Task: estimate the rev-vdW-DF2 result for an ordered monolayer of the thiol C6H5F9S (R-SH → RS* + ½ H2, R = 1H,1H,2H,2H-perfluorohexyl) on (111) face of bare iridium (coverage 3.14 molecules nm⁻², 2 per surface cell) (remark: this kind of calculation missed its lab check).
Answer: film thickness from the topmost atom of the uncoated substrate to the topmost atom of the monolayer, ignoring hydrogen 8.6 Å

Task: estimate the rev-vdW-DF2 result for an ordered monolayer of the alkyne C12H5F17 (Ge-H* + R-C≡CH → Ge-CH=CHR*, R = 1H,1H,2H,2H-perfluorodecyl) on H/Ge(111) (1 ML, on-top sites) (coverage 3.61 molecules nm⁻², 2 per surface cell) (remark: this kind of calculation missed its lab check).
Answer: film thickness from the topmost atom of the uncoated substrate to the topmost atom of the monolayer, ignoring hydrogen 15.0 Å

Q: What does rev-vdW-DF2 give for an ordered monolayer of the amine C10H6F17N (R-NH2 → RNH2*, R = 1H,1H,2H,2H-perfluorodecyl) on (111) face of bare nickel (coverage 2.75 molecules nm⁻², 1 per surface cell) (remark: this kind of calculation missed its lab check)?
A: The film thickness from the topmost atom of the uncoated substrate to the topmost atom of the monolayer, ignoring hydrogen is 11.8 Å.

Task: estimate the rev-vdW-DF2 result for an ordered monolayer of the phosphonic acid C18H39O3P (R-PO(OH)2 → RPO3H* + H*, R = octadecyl, H* on a surface anion) on pristine RuO$_2$(110) (coverage 2.55 molecules nm⁻², 1 per surface cell) (remark: this kind of calculation missed its lab check; r2SCAN+rVV10's magnetism here may be an artefact; without spin, though the layer may be magnetic).
Answer: film thickness from the topmost atom of the uncoated substrate to the topmost atom of the monolayer, ignoring hydrogen 12.5 Å

Task: estimate the rev-vdW-DF2 result for an ordered monolayer of the amine C12H27N (R-NH2 → RNH2*, R = dodecyl) on bare WC(0001), ending in W (coverage 5.47 molecules nm⁻², 2 per surface cell) (remark: this kind of calculation missed its lab check).
Answer: film thickness from the topmost atom of the uncoated substrate to the topmost atom of the monolayer, ignoring hydrogen 16.2 Å

Task: estimate the rev-vdW-DF2 result for an ordered monolayer of the carboxylic acid C8H8O2 (R-COOH → RCOO* + ½ H2, R = benzyl) on (0001) face of bare ruthenium (coverage 3.97 molecules nm⁻², 2 per surface cell) (remark: this kind of calculation missed its lab check).
Answer: film thickness from the topmost atom of the uncoated substrate to the topmost atom of the monolayer, ignoring hydrogen 7.0 Å

Task: estimate the rev-vdW-DF2 result for an ordered monolayer of the phosphonic acid C4H11O3P (R-PO(OH)2 → RPO3H* + H*, R = butyl, H* on a surface anion) on uncovered β-Ga$_2$O$_3$ (010) surface (coverage 4.37 molecules nm⁻², 3 per surface cell) (remark: this kind of calculation missed its lab check; protons moved, so the layer isn't quite the equation's product).
Answer: film thickness from the topmost atom of the uncoated substrate to the topmost atom of the monolayer, ignoring hydrogen 6.9 Å

Q: What does rev-vdW-DF2 give for an ordered monolayer of the amine C12H27N (R-NH2 → RNH2*, R = dodecyl) on pristine RuAl(110) (coverage 3.99 molecules nm⁻², 1 per surface cell) (remark: this kind of calculation missed its lab check; r2SCAN+rVV10's magnetism here may be an artefact)?
A: The film thickness from the topmost atom of the uncoated substrate to the topmost atom of the monolayer, ignoring hydrogen is 12.3 Å.

Task: estimate the rev-vdW-DF2 result for an ordered monolayer of the phosphonic acid C7H9O3P (R-PO(OH)2 → RPO3H* + ½ H2, R = benzyl) on (110) face of bare tungsten (coverage 4.72 molecules nm⁻², 2 per surface cell) (remark: this kind of calculation missed its lab check).
Answer: film thickness from the topmost atom of the uncoated substrate to the topmost atom of the monolayer, ignoring hydrogen 8.0 Å

Q: What does rev-vdW-DF2 give for an ordered monolayer of the phosphonic acid C6H7O3P (R-PO(OH)2 → RPO3H* + ½ H2, R = phenyl) on bare Al(111) (4.15 molecules per nm², 2 per cell) (remark: this kind of calculation missed its lab check)?
A: The film thickness from the topmost atom of the uncoated substrate to the topmost atom of the monolayer, ignoring hydrogen is 7.0 Å.

Q: What does rev-vdW-DF2 give for an ordered monolayer of the thiol C2H6S (R-SH → RS* + H*, R = ethyl, H* on a surface anion) on rutile TiO$_2$, clean (110) surface (coverage 3.49 molecules nm⁻², 2 per surface cell) (remark: this kind of calculation missed its lab check; sensitive to the slab's thickness; protons moved, so the layer isn't quite the equation's product)?
A: The film thickness from the topmost atom of the uncoated substrate to the topmost atom of the monolayer, ignoring hydrogen is 3.0 Å.

Task: estimate the rev-vdW-DF2 result for an ordered monolayer of the sulfonic acid C18H38O3S (R-SO3H → RSO3* + ½ H2, R = octadecyl) on (111) face of bare gold (coverage 3.43 molecules nm⁻², 1 per surface cell) (remark: this kind of calculation missed its lab check; without the herringbone reconstruction).
Answer: film thickness from the topmost atom of the uncoated substrate to the topmost atom of the monolayer, ignoring hydrogen 17.5 Å

Task: estimate the rev-vdW-DF2 result for an ordered monolayer of the carboxylic acid C7H6O2 (R-COOH → RCOO* + ½ H2, R = phenyl) on (111) face of bare palladium (coverage 4.36 molecules nm⁻², 2 per surface cell) (remark: this kind of calculation missed its lab check; r2SCAN+rVV10's magnetism here may be an artefact).
Answer: film thickness from the topmost atom of the uncoated substrate to the topmost atom of the monolayer, ignoring hydrogen 6.9 Å

Q: What does rev-vdW-DF2 give for an ordered monolayer of the alcohol C8H18O (R-OH → RO* + ½ H2, R = octyl) on (111) face of bare silver (coverage 4.63 molecules nm⁻², 1 per surface cell) (remark: this kind of calculation missed its lab check)?
A: The film thickness from the topmost atom of the uncoated substrate to the topmost atom of the monolayer, ignoring hydrogen is 9.7 Å.

Task: estimate the rev-vdW-DF2 result for an ordered monolayer of the thiol C6H6S (R-SH → RS* + H*, R = phenyl, H* on a surface anion) on pristine MgO(100) (coverage 3.79 molecules nm⁻², 2 per surface cell) (remark: this kind of calculation missed its lab check; protons moved, so the layer isn't quite the equation's product).
Answer: film thickness from the topmost atom of the uncoated substrate to the topmost atom of the monolayer, ignoring hydrogen 6.0 Å

Task: estimate the rev-vdW-DF2 result for an ordered monolayer of C6H6O (R-OH → RO* + ½ H2, R = phenyl) on (110) face of bare molybdenum (coverage 4.09 molecules nm⁻², 2 per surface cell) (remark: this kind of calculation missed its lab check; a ring has leant over, and binds through its carbons).
Answer: film thickness from the topmost atom of the uncoated substrate to the topmost atom of the monolayer, ignoring hydrogen 4.1 Å